First-principles data

Compound & Space group & System & Functional & Remark & Volume [Å³ per atom] \\
\hline
VScMg$_2$O$_6$ & R3 & - & PBEsol & - & 10.3 \\
C12H16Cl2AuN4O2 & P-1 & at 4 GPa & r²SCAN+D3(BJ) & - & 8.4 \\
Cr2PdTe6 & P-31m & at 8 GPa & PBEsol & - & 21.7 \\
Hg$_3$Be$_2$SSe$_4$ & I$\bar{4}$m2 & - & PBEsol & - & 22.9 \\
NiRhPdGa & F-43m & -1% biaxial strain in the (001) plane & PBEsol & - & 13.0 \\
Sr2Mn3Sb2O2 & I4/mmm & no spin & PBEsol & - & 17.4 \\
HfPt$_2$Ge$_2$ & I4/mmm & - & rVV10 & doubtful: it relaxed to a cell whose proportions differ from the given one's by over 8% & 18.7 \\
Sn$_6$CuAu$_3$Ni$_2$ & P$\bar{3}$1m & - & r2SCAN & - & 19.9 \\
GaCu$_2$BaS$_4$ & I$\bar{4}$2m & - & vdW-DF3-opt1 & - & 20.6 \\
Ni$_9$FeTi$_2$ & P4/mmm & - & EAM (force field) & - & 11.8 \\
Co$_{16}$NiFe & C2/m & - & MACE-MPA-0 (machine-learned potential) & - & 11.0 \\
Zn3SnHg2S6 & P1 & -1.2% uniaxial strain along [100] & PET-OMAD-S (machine-learned potential) & - & 22.9 \\